DD-PBE0 on HSE06 geometries gives an Os dopant on a Ga site (Os<sub>Ga</sub>) in indium gallium zinc oxide (P2/m, monoclinic) (Ga and Zn ordered in rows, charge +3, spin 1, about Cs symmetry, nucleus: Os with 5 O at 1.76 to 2.06 Å, part of the defect and with the most spin) (remark: transition-metal guests' couplings missed their lab check; much of the isotropic part may be the PAW potential's error; the PAW potential made test molecules' isotropic parts too large; the orbital term is left out, and may be large; the isotropic part lacks core polarization) an isotropic hyperfine parameter a of ¹⁸⁹Os of -327 MHz.